Simulation summary

Q: What does r2SCAN + SOC give for CaPdO3 (P6322)?
A: The spin-splitting energy ΔE (VB) is 89 meV, the k-linear spin-splitting coefficient of the valence band is 0.46 eV Å and the conduction band spin-splitting energy is 7 meV.

Task: estimate the r2SCAN + SOC result for Cs2TiTe2Se (P-1).
Answer: spin-splitting energy ΔE (VB) 0.00 meV, k-linear spin-splitting coefficient of the valence band 0.00 eV Å, conduction band spin-splitting energy 0.00 meV and CB spin-splitting coefficient α 0.00 eV Å

Task: estimate the r2SCAN + SOC result for ZnPt(NH3)4(C2O4)2·4H2O (Immm).
Answer: spin-splitting energy ΔE (VB) 0.00 meV, k-linear spin-splitting coefficient of the valence band 0.00 eV Å, conduction band spin-splitting energy 0.00 meV and CB spin-splitting coefficient α 0.00 eV Å

Task: estimate the r2SCAN + SOC result for LaAlV2O8 (P-3m1).
Answer: spin-splitting energy ΔE (VB) 0.00 meV, k-linear spin-splitting coefficient of the valence band 0.00 eV Å, conduction band spin-splitting energy 0.00 meV and CB spin-splitting coefficient α 0.00 eV Å

Task: estimate the r2SCAN + SOC result for Cs2ZnHfS4 (Fddd).
Answer: spin-splitting energy ΔE (VB) 0.00 meV, k-linear spin-splitting coefficient of the valence band 0.00 eV Å, conduction band spin-splitting energy 0.00 meV and CB spin-splitting coefficient α 0.00 eV Å

Task: estimate the r2SCAN + SOC result for C3H3O3N2Br (P21/m).
Answer: spin-splitting energy ΔE (VB) 0.00 meV, k-linear spin-splitting coefficient of the valence band 0.00 eV Å, conduction band spin-splitting energy 0.00 meV and CB spin-splitting coefficient α 0.00 eV Å

Task: estimate the r2SCAN + SOC result for C12H12N4 (C2/c).
Answer: spin-splitting energy ΔE (VB) 0.00 meV, k-linear spin-splitting coefficient of the valence band 0.00 eV Å, conduction band spin-splitting energy 0.00 meV and CB spin-splitting coefficient α 0.00 eV Å

Task: estimate the r2SCAN + SOC result for C5H10BrN3O (P-1).
Answer: spin-splitting energy ΔE (VB) 0.00 meV, k-linear spin-splitting coefficient of the valence band 0.00 eV Å, conduction band spin-splitting energy 0.00 meV and CB spin-splitting coefficient α 0.00 eV Å

Q: What does r2SCAN + SOC give for NaPb2YBr8 (P2/m)?
A: The spin-splitting energy ΔE (VB) is 0.00 meV, the k-linear spin-splitting coefficient of the valence band is 0.00 eV Å, the conduction band spin-splitting energy is 0.00 meV and the CB spin-splitting coefficient α is 0.00 eV Å.

Task: estimate the r2SCAN + SOC result for RaBe2H6 (C2/c).
Answer: spin-splitting energy ΔE (VB) 0.00 meV, k-linear spin-splitting coefficient of the valence band 0.00 eV Å, conduction band spin-splitting energy 0.00 meV and CB spin-splitting coefficient α 0.00 eV Å

Task: estimate the r2SCAN + SOC result for AgRhSe2 (C2/m).
Answer: spin-splitting energy ΔE (VB) 0.00 meV, k-linear spin-splitting coefficient of the valence band 0.00 eV Å, conduction band spin-splitting energy 0.00 meV and CB spin-splitting coefficient α 0.00 eV Å

Q: What does r2SCAN + SOC give for C8H8O14P2Sn4 (P21/c)?
A: The spin-splitting energy ΔE (VB) is 0.00 meV, the k-linear spin-splitting coefficient of the valence band is 0.00 eV Å, the conduction band spin-splitting energy is 0.00 meV and the CB spin-splitting coefficient α is 0.00 eV Å.

Q: What does r2SCAN + SOC give for SrCuN (Pnma)?
A: The spin-splitting energy ΔE (VB) is 0.00 meV, the k-linear spin-splitting coefficient of the valence band is 0.00 eV Å, the conduction band spin-splitting energy is 0.00 meV and the CB spin-splitting coefficient α is 0.00 eV Å.

Task: estimate the r2SCAN + SOC result for Ag5AsSe4 (P1).
Answer: spin-splitting energy ΔE (VB) 35 meV, k-linear spin-splitting coefficient of the valence band 0.20 eV Å, conduction band spin-splitting energy 0.00 meV and CB spin-splitting coefficient α 0.11 eV Å

Task: estimate the r2SCAN + SOC result for Sr3Ce2HfP6 (C2/m).
Answer: spin-splitting energy ΔE (VB) 0.00 meV, k-linear spin-splitting coefficient of the valence band 0.00 eV Å, conduction band spin-splitting energy 0.00 meV and CB spin-splitting coefficient α 0.00 eV Å

Q: What does r2SCAN + SOC give for Na3In3GeO8 (R-3m)?
A: The spin-splitting energy ΔE (VB) is 0.00 meV, the k-linear spin-splitting coefficient of the valence band is 0.00 eV Å, the conduction band spin-splitting energy is 0.00 meV and the CB spin-splitting coefficient α is 0.00 eV Å.

Q: What does r2SCAN + SOC give for Y4O4S3 (Amm2)?
A: The spin-splitting energy ΔE (VB) is 0.00 meV and the conduction band spin-splitting energy is 0.00 meV.

Q: What does r2SCAN + SOC give for PbUO4 (C2/c)?
A: The spin-splitting energy ΔE (VB) is 0.00 meV, the k-linear spin-splitting coefficient of the valence band is 0.00 eV Å, the conduction band spin-splitting energy is 0.00 meV and the CB spin-splitting coefficient α is 0.00 eV Å.

Q: What does r2SCAN + SOC give for Rb2Pt3Se4 (Fmmm)?
A: The spin-splitting energy ΔE (VB) is 0.00 meV, the k-linear spin-splitting coefficient of the valence band is 0.00 eV Å, the conduction band spin-splitting energy is 0.00 meV and the CB spin-splitting coefficient α is 0.00 eV Å.

Task: estimate the r2SCAN + SOC result for SnB2S4 (P21/c).
Answer: spin-splitting energy ΔE (VB) 0.00 meV, k-linear spin-splitting coefficient of the valence band 0.00 eV Å, conduction band spin-splitting energy 0.00 meV and CB spin-splitting coefficient α 0.00 eV Å

Task: estimate the r2SCAN + SOC result for Cs2Mg(SeO3)2 (R-3m).
Answer: spin-splitting energy ΔE (VB) 0.00 meV, k-linear spin-splitting coefficient of the valence band 0.00 eV Å, conduction band spin-splitting energy 0.00 meV and CB spin-splitting coefficient α 0.00 eV Å

Task: estimate the r2SCAN + SOC result for RbLi2PaBr8 (C2/m).
Answer: spin-splitting energy ΔE (VB) 0.00 meV, k-linear spin-splitting coefficient of the valence band 0.00 eV Å, conduction band spin-splitting energy 0.00 meV and CB spin-splitting coefficient α 0.00 eV Å

Q: What does r2SCAN + SOC give for SrYAuSe2S (Cmcm)?
A: The spin-splitting energy ΔE (VB) is 0.00 meV, the k-linear spin-splitting coefficient of the valence band is 0.00 eV Å, the conduction band spin-splitting energy is 0.00 meV and the CB spin-splitting coefficient α is 0.00 eV Å.

Task: estimate the r2SCAN + SOC result for ordered FrIn0.5Ga0.5Cl3 (Fm-3m).
Answer: spin-splitting energy ΔE (VB) 0.00 meV, k-linear spin-splitting coefficient of the valence band 0.00 eV Å, conduction band spin-splitting energy 0.00 meV and CB spin-splitting coefficient α 0.00 eV Å